crystal; system; functional; remark; result
In-Ga-Zn oxide (amorphous, 3:2:1 metal atomic ratio); "O atom (bonded to 1 In and 2 Ga; 3.41 Å from the defect) at interstitial H (charge +1; as a hydroxyl; nearest metals Ga at 2.4 Å, In at 2.5 Å, In at 2.8 Å, In at 2.9 Å and In at 3.0 Å)"; LAK on r²SCAN geometries; "such values missed their lab check; a learned potential made the glass"; quadrupole coupling C_Q of ¹⁷O 4.61 MHz
amorphous In-Ga oxide (In:Ga = 2:1); "O atom (bonded to 3 In and 1 Ga; 3.61 Å from the defect) at interstitial H (charge +1; as a hydroxyl; nearest metals Ga at 2.4 Å, In at 2.6 Å, Ga at 2.9 Å, In at 2.9 Å and In at 3.1 Å)"; HSE06 on r²SCAN geometries; "such values missed their lab check; a learned potential made the glass"; quadrupole coupling C_Q of ¹⁷O 2.79 MHz
In-Ga-Zn oxide (amorphous, 1:4:1 metal atomic ratio); "O atom (neighbours Ga at 1.85 Å (which has 4 O), Ga at 1.87 Å (4 O), Ga at 1.91 Å (5 O); 2.41 Å from the defect) at an O vacancy (charge +2; the missing O was bonded to 1 In and 3 Ga; nearest metals Ga at 2.1 Å, Ga at 2.2 Å, Ga at 2.3 Å, In at 2.5 Å and Ga at 3.1 Å)"; HSE06 on r²SCAN geometries; "such values missed their lab check; a learned potential made the glass; includes a lasting rearrangement of the glass"; "quadrupole coupling C_Q of ¹⁷O 5.91 MHz; field-gradient asymmetry η 0.22"
amorphous In-Ga oxide (In:Ga = 1:2); O atom (bonded to 3 In and 1 Ga at 1.92 to 2.38 Å), defect-free, quenched sample 3; r²SCAN with semicore states; "such values missed their lab check; a learned potential made the glass"; quadrupole coupling C_Q of ¹⁷O -1.28 MHz
amorphous In-Ga-Zn oxide (In:Ga:Zn = 1:3:2); "O atom (bonded to 1 In, 1 Ga and 1 Zn; 3.71 Å from the defect) at an O vacancy (charge 0; the missing O was bonded to 1 In, 2 Ga and 1 Zn; nearest metals In at 1.6 Å, Ga at 2.0 Å, Zn at 2.1 Å, Ga at 2.2 Å and Zn at 3.6 Å)"; LAK on r²SCAN geometries; "such values missed their lab check; a learned potential made the glass"; quadrupole coupling C_Q of ¹⁷O 3.76 MHz
In-Ga-Zn oxide (amorphous, 3:1:1 metal atomic ratio); O atom (bonded to 3 In and 1 Ga at 2.06 to 2.32 Å), no defects, quench #5; r²SCAN with semicore states; "such values missed their lab check; a learned potential made the glass"; quadrupole coupling C_Q of ¹⁷O -1.37 MHz
In-Ga-Zn oxide (amorphous, 2:3:1 metal atomic ratio); "O atom (bonded to 1 In and 2 Ga; 3.83 Å from the defect) (the higher in coupling of 2 such) at interstitial H (charge +1; as a hydroxyl; nearest metals Ga at 2.5 Å, In at 2.6 Å, In at 2.6 Å, In at 2.8 Å and Zn at 3.2 Å)"; LAK on r²SCAN geometries; "such values missed their lab check; a learned potential made the glass; includes a lasting rearrangement of the glass"; quadrupole coupling C_Q of ¹⁷O 5.07 MHz
amorphous In-Zn oxide (In:Zn = 1:5); "O atom (bonded to 4 Zn; 3.84 Å from the defect) at interstitial H (charge -1; as a hydroxyl; nearest metals Zn at 2.5 Å, Zn at 2.5 Å, Zn at 2.6 Å, Zn at 2.7 Å and In at 2.9 Å)"; LAK on r²SCAN geometries; "such values missed their lab check; a learned potential made the glass; it may ionize in a larger cell; metals trap two of the electrons, and in HSE06 such forms are almost never as stable as charge +1; includes a lasting rearrangement of the glass"; quadrupole coupling C_Q of ¹⁷O 2.81 MHz
amorphous In-Zn oxide (In:Zn = 1:1); "O atom (bonded to 2 In and 2 Zn; 3.84 Å from the defect) (the lower in coupling of 2 such) at an O vacancy holding two H (charge +2; as one H on metal and a hydroxyl; the missing O was bonded to 3 In; nearest metals In at 1.9 Å, In at 2.3 Å, In at 2.7 Å, Zn at 3.3 Å and Zn at 3.4 Å)"; LAK on r²SCAN geometries; "such values missed their lab check; a learned potential made the glass; includes a lasting rearrangement of the glass"; quadrupole coupling C_Q of ¹⁷O -1.28 MHz
amorphous In-Ga-Zn oxide (In:Ga:Zn = 2:1:3); "O atom (bonded to 1 In, 1 Ga and 2 Zn; 3.04 Å from the defect) at an O vacancy with one H 3.6 Å away (charge -1; as H on metal; the missing O was bonded to 1 In, 2 Ga and 1 Zn; the metals nearest to the vacant site are Ga at 1.3 Å, In at 1.7 Å, Zn at 2.7 Å, Ga at 3.1 Å and Zn at 3.3 Å)"; DFT (r2SCAN); "such values missed their lab check; a learned potential made the glass; metals trap two of the electrons, and in HSE06 such forms are almost never as stable as charge +1; the sign means little, as η is near 1"; "quadrupole coupling C_Q of ¹⁷O -2.85 MHz; field-gradient asymmetry η 0.92"
amorphous In-Ga oxide (In:Ga = 1:1); O atom (bonded to 2 In and 1 Ga at 1.83 to 2.13 Å), defect-free, quenched sample 6; r²SCAN with semicore states; "such values missed their lab check; a learned potential made the glass"; quadrupole coupling C_Q of ¹⁷O 4.25 MHz
amorphous In-Ga oxide (In:Ga = 1:5); "O atom (bonded to 3 Ga; 2.72 Å from the defect) at an O vacancy holding one H (charge -1; as H on metal; the missing O was bonded to 3 Ga; nearest metals Ga at 1.7 Å, Ga at 1.8 Å, Ga at 2.2 Å, In at 3.2 Å and Ga at 3.4 Å)"; LAK on r²SCAN geometries; "such values missed their lab check; a learned potential made the glass; metals trap two of the electrons, and in HSE06 such forms are almost never as stable as charge +1"; quadrupole coupling C_Q of ¹⁷O 5.86 MHz
In-Ga-Zn oxide (amorphous, 2:1:2 metal atomic ratio); "O atom (bonded to 1 In and 2 Ga; to 2 In and 2 Ga without the defect; 3.16 Å from the defect) at an O vacancy (charge +2; the missing O was bonded to 1 In, 1 Ga and 1 Zn; nearest metals Ga at 1.9 Å, Zn at 2.0 Å, In at 2.6 Å, Ga at 3.3 Å and Ga at 3.3 Å)"; DFT (r2SCAN); "such values missed their lab check; a learned potential made the glass; includes a lasting rearrangement of the glass"; "quadrupole coupling C_Q of ¹⁷O 5.24 MHz; field-gradient asymmetry η 0.51"
In-Ga-Zn oxide (amorphous, 4:1:1 metal atomic ratio); "O atom (bonded to 2 In, 1 Ga and 1 Zn; 2.79 Å from the defect) at interstitial H (charge -1; as H on metal; nearest metals In at 1.8 Å, Zn at 2.0 Å, In at 2.6 Å, Ga at 3.0 Å and Ga at 3.2 Å)"; LAK on r²SCAN geometries; "such values missed their lab check; a learned potential made the glass; usually not the lowest form at this charge"; quadrupole coupling C_Q of ¹⁷O -1.64 MHz
a-In-Zn-O (cation ratio In:Zn = 1:2); "O atom (bonded to 1 In and 3 Zn; 3.75 Å from the defect) at interstitial H (charge -1; as a hydroxyl; nearest metals Zn at 2.5 Å, In at 2.8 Å, Zn at 2.9 Å, Zn at 3.1 Å and In at 3.1 Å)"; LAK on r²SCAN geometries; "such values missed their lab check; a learned potential made the glass; it may ionize in a larger cell; metals trap two of the electrons, and in HSE06 such forms are almost never as stable as charge +1"; quadrupole coupling C_Q of ¹⁷O 1.82 MHz
amorphous InGaZnO4 quenched at 270 K/ps; "O atom (bonded to 1 In and 2 Ga; 2.61 Å from the defect) at interstitial H (charge +1; as a hydroxyl; nearest metals Ga at 2.4 Å, Zn at 2.5 Å, Ga at 3.2 Å, Ga at 3.3 Å and In at 3.4 Å)"; LAK on r²SCAN geometries; "such values missed their lab check; a learned potential made the glass"; quadrupole coupling C_Q of ¹⁷O 4.61 MHz
amorphous Ga-Zn oxide (Ga:Zn = 1:1); "O atom (bonded to 1 Ga and 2 Zn; 3.23 Å from the defect) at interstitial H (charge +1; as a hydroxyl; nearest metals Ga at 2.4 Å, Ga at 2.5 Å, Ga at 2.6 Å, Zn at 2.9 Å and Zn at 3.1 Å)"; HSE06 on r²SCAN geometries; "such values missed their lab check; a learned potential made the glass; includes a lasting rearrangement of the glass"; quadrupole coupling C_Q of ¹⁷O 5.11 MHz
amorphous In-Ga-Zn oxide (In:Ga:Zn = 10:1:1); "O atom (bonded to 4 In; 3.58 Å from the defect) at an O vacancy with one H 3.3 Å away (charge -1; as H on metal; the missing O was bonded to 2 Ga and 1 Zn; the metals nearest to the vacant site are Ga at 1.6 Å, In at 2.0 Å, Ga at 2.2 Å, Zn at 3.3 Å and In at 3.7 Å)"; LAK on r²SCAN geometries; "such values missed their lab check; a learned potential made the glass; it may ionize in a larger cell; metals trap two of the electrons, and in HSE06 such forms are almost never as stable as charge +1; includes a lasting rearrangement of the glass"; quadrupole coupling C_Q of ¹⁷O -1.83 MHz
a-Ga2O3; "O atom (bonded to 3 Ga; 3.40 Å from the defect) at an O vacancy holding one H (charge -1; as H on metal; the missing O was bonded to 3 Ga; nearest metals Ga at 1.9 Å, Ga at 1.9 Å, Ga at 2.0 Å, Ga at 2.6 Å and Ga at 3.2 Å)"; DFT (r2SCAN); "such values missed their lab check; a learned potential made the glass; metals trap two of the electrons"; "quadrupole coupling C_Q of ¹⁷O 4.98 MHz; field-gradient asymmetry η 0.08"
amorphous Ga-Zn oxide (Ga:Zn = 5:1); O atom (bonded to 2 Ga and 2 Zn at 1.84 to 2.22 Å), defect-free, quenched sample 3; LAK on r²SCAN geometries; "such values missed their lab check; a learned potential made the glass; the sign means little, as η is near 1"; quadrupole coupling C_Q of ¹⁷O 3.49 MHz
a-Ga-Zn-O (cation ratio Ga:Zn = 2:1); O atom (bonded to 2 Ga and 1 Zn at 1.83 to 1.91 Å), no defects, quench #7; r²SCAN with semicore states; "such values missed their lab check; a learned potential made the glass"; quadrupole coupling C_Q of ¹⁷O 3.99 MHz
a-In2O3; O atom (bonded to 4 In at 2.14 to 2.33 Å), no defects, quench #5; r²SCAN with semicore states; "such values missed their lab check; a learned potential made the glass"; quadrupole coupling C_Q of ¹⁷O -1.83 MHz
a-In-Zn-O (cation ratio In:Zn = 2:1); O atom (bonded to 3 In at 2.06 to 2.13 Å), no defects, quench #8; LAK on r²SCAN geometries; "such values missed their lab check; a learned potential made the glass"; quadrupole coupling C_Q of ¹⁷O 3.48 MHz
amorphous In-Zn oxide (In:Zn = 1:3); "O atom (bonded to 4 Zn; 2.56 Å from the defect) at an O vacancy holding two H (charge 0; as two H on metals; the missing O was bonded to 1 In and 3 Zn; nearest metals In at 2.0 Å, Zn at 2.1 Å, Zn at 2.1 Å, Zn at 2.3 Å and In at 3.3 Å)"; LAK on r²SCAN geometries; "such values missed their lab check; a learned potential made the glass"; quadrupole coupling C_Q of ¹⁷O 2.28 MHz